{"compound": "Rh₂CuSi (rhodium copper silicide)", "space_group": "Fm3̄m, no. 225", "system": "point defect Pd_{Rh}, on 1 of 16 sublattice sites", "method": "r2SCAN", "unit-cell parameter a [Å]": 5.846, "average distance from the impurity site to the 8 nearest atoms [Å]": 2.557, "volumetric strain based on volume per atom [%]": 0.326}
{"compound": "Sn₄PtS₁₀ (tin platinum sulfide)", "space_group": "P3̄m1, no. 164", "system": "neutral point defect Pt_{Sn} (site 2 of 2), vs. pure elements, 45 atoms/cell", "method": "r2SCAN+rVV10", "remark": "doubtful: it includes the strain energy of another functional's geometry", "E_form [eV]": -0.04}